First-principles data

At the RPBE level, orthorhombic Ta$_2$Nb$_3$V$_2$B$_4$C$_4$ (001) in Immm shows an adsorption energy of H by RPBE of 0.41 eV.
According to RPBE, triclinic Cu$_{24}$AsSe$_{11}$ (001) in P1 (slab: large) (remark: relaxed again to a volume 9% larger than its try's) has an adsorption energy of H by RPBE of 0.71 eV, an adsorption energy of CO by RPBE of -0.35 eV and an adsorption energy of H less that of CO by RPBE of 1.06 eV.
At the RPBE level, hexagonal ZrZnIn (10$\bar{1}$0) in P6$_3$/mmc (slab: large) shows an adsorption energy of H by RPBE of -0.72 eV, an adsorption energy of CO by RPBE of -1.52 eV and an adsorption energy of H less that of CO by RPBE of 0.80 eV.
At the RPBE level, monoclinic KAu$_3$Pb$_6$ (10$\bar{1}$) in P2$_1$/m (remark: relaxed again to a volume 9% larger than its try's) shows an adsorption energy of H by RPBE of 0.53 eV, an adsorption energy of O by RPBE of 0.94 eV and an adsorption energy of H less that of O by RPBE of -0.40 eV.
At the RPBE level, orthorhombic ordered Cu$_2$Te$_{0.5}$Se$_{2.5}$ (201) in Pmmn shows an adsorption energy of H by RPBE of -0.02 eV, an adsorption energy of S by RPBE of 0.24 eV and an adsorption energy of H less that of S by RPBE of -0.26 eV.
At the RPBE level, the (111) surface of Ni21B6Sb2 in Fm-3m shows an adsorption energy of H by RPBE of -0.47 eV, an adsorption energy of OH by RPBE of 0.26 eV and an adsorption energy of H less that of OH by RPBE of -0.73 eV.
According to RPBE, the (111) surface of Li7Ni8CuBi8 in Fm-3m (remark: relaxed again to a volume 8% larger than its try's) has an adsorption energy of H by RPBE of -0.49 eV.
At the RPBE level, rhombohedral Fe$_3$Co$_{14}$Ni$_6$B$_6$ (0001) in R$\bar{3}$m shows an adsorption energy of H by RPBE of -0.55 eV, an adsorption energy of OH by RPBE of -0.14 eV and an adsorption energy of H less that of OH by RPBE of -0.41 eV.
According to RPBE, hexagonal Ni$_3$GaSb (11$\bar{2}$0) in P$\bar{6}$m2 has an adsorption energy of H by RPBE of -0.44 eV.
At the RPBE level, tetragonal ScHfP$_2$ in P4/nmm (slab: large) shows an adsorption energy of H by RPBE of 0.26 eV, an adsorption energy of CO by RPBE of -0.65 eV and an adsorption energy of H less that of CO by RPBE of 0.92 eV.
According to RPBE, tetragonal V$_4$Ni$_{12}$Cu$_3$Zn (001) in P4mm has an adsorption energy of H by RPBE of -0.16 eV, an adsorption energy of S by RPBE of -1.45 eV and an adsorption energy of H less that of S by RPBE of 1.29 eV.
According to RPBE, tetragonal Pt$_3$Al (101) in P4/mbm has an adsorption energy of H by RPBE of -0.45 eV, an adsorption energy of OH by RPBE of 0.00 eV and an adsorption energy of H less that of OH by RPBE of -0.45 eV.
At the RPBE level, trigonal TiCu$_2$As$_2$ (01$\bar{1}$1) in P$\bar{3}$m1 (slab: large) shows an adsorption energy of H by RPBE of 0.59 eV, an adsorption energy of CO by RPBE of -0.62 eV and an adsorption energy of H less that of CO by RPBE of 1.20 eV.
According to RPBE, the (114) surface of TaNi5Be2 in P4/nmm has an adsorption energy of H by RPBE of -0.63 eV, an adsorption energy of N by RPBE of -0.75 eV and an adsorption energy of H less that of N by RPBE of 0.12 eV.
According to RPBE, the (0001) surface of Ni2Te3 in R-3c (slab: large) has an adsorption energy of H by RPBE of 0.66 eV, an adsorption energy of OOH by RPBE of 4.34 eV and an adsorption energy of H less that of OOH by RPBE of -3.68 eV.
According to RPBE, orthorhombic Pd$_7$Se$_4$ (001) in P2$_1$2$_1$2 has an adsorption energy of H by RPBE of -0.14 eV, an adsorption energy of CO by RPBE of -0.58 eV and an adsorption energy of H less that of CO by RPBE of 0.44 eV.
According to RPBE, orthorhombic CoNi$_9$ (010) in Cmc2$_1$ has an adsorption energy of H by RPBE of -0.40 eV, an adsorption energy of OH by RPBE of -0.19 eV and an adsorption energy of H less that of OH by RPBE of -0.21 eV.
At the RPBE level, the (211) surface of TmNi4P2 in P42/mnm shows an adsorption energy of H by RPBE of -0.57 eV, an adsorption energy of CH3 by RPBE of 0.67 eV and an adsorption energy of H less that of CH3 by RPBE of -1.24 eV.
According to RPBE, orthorhombic Ta$_2$W$_2$Co$_2$PbSn (010) in Cmcm (slab: large) has an adsorption energy of H by RPBE of 0.36 eV.
At the RPBE level, orthorhombic Ni$_3$SbAs (011) in Pnma (slab: large) shows an adsorption energy of H by RPBE of -0.04 eV, an adsorption energy of O by RPBE of 1.24 eV and an adsorption energy of H less that of O by RPBE of -1.28 eV.
At the RPBE level, the (0001) surface of SrPdAs in P63/mmc shows an adsorption energy of H by RPBE of -0.34 eV.
At the RPBE level, monoclinic MgZn$_2$O$_3$ (010) in Cc shows an adsorption energy of H by RPBE of 0.22 eV, an adsorption energy of H2O by RPBE of -1.03 eV and an adsorption energy of H less that of H2O by RPBE of 1.25 eV.
At the RPBE level, tetragonal Th$_2$In$_5$Te$_2$ (001) in I4/mmm (slab: large) shows an adsorption energy of H by RPBE of 0.15 eV, an adsorption energy of CO by RPBE of -0.32 eV and an adsorption energy of H less that of CO by RPBE of 0.46 eV.
According to RPBE, trigonal CoNiAlSi$_2$ (11$\bar{2}$0) in P3m1 has an adsorption energy of H by RPBE of -0.19 eV.
At the RPBE level, the (40-1) surface of Ni3In4 in C2/m (slab: large) shows an adsorption energy of H by RPBE of 0.03 eV.
At the RPBE level, orthorhombic LuNiGe (101) in Pnma shows an adsorption energy of H by RPBE of -0.67 eV, an adsorption energy of C by RPBE of 2.50 eV and an adsorption energy of H less that of C by RPBE of -3.17 eV.
According to RPBE, hexagonal CoSn (0001) in P6/mmm (slab: large) has an adsorption energy of H by RPBE of -0.86 eV, an adsorption energy of Cl by RPBE of -1.16 eV and an adsorption energy of H less that of Cl by RPBE of 0.30 eV.
At the RPBE level, the (110) surface of Ni2MnGa in Fm-3m shows an adsorption energy of H by RPBE of -0.57 eV, an adsorption energy of CH3 by RPBE of 0.89 eV and an adsorption energy of H less that of CH3 by RPBE of -1.46 eV.
At the RPBE level, tetragonal Mn$_3$Ge (001) (slab: large) shows an adsorption energy of H by RPBE of -0.65 eV, an adsorption energy of N by RPBE of -1.45 eV and an adsorption energy of H less that of N by RPBE of 0.80 eV.
According to RPBE, tetragonal NiCu$_{12}$Ga$_3$ (114) in P4/mmm (slab: large) has an adsorption energy of H by RPBE of -0.35 eV, an adsorption energy of CH3 by RPBE of 1.07 eV and an adsorption energy of H less that of CH3 by RPBE of -1.42 eV.
At the RPBE level, rhombohedral Mo$_3$S$_3$Br (10$\bar{1}$1) in R$\bar{3}$ shows an adsorption energy of H by RPBE of 0.24 eV, an adsorption energy of OH by RPBE of 0.27 eV and an adsorption energy of H less that of OH by RPBE of -0.03 eV.
According to RPBE, orthorhombic ordered Ta$_{0.25}$Nb$_{0.75}$C (201) in Cmmm has an adsorption energy of H by RPBE of 0.19 eV.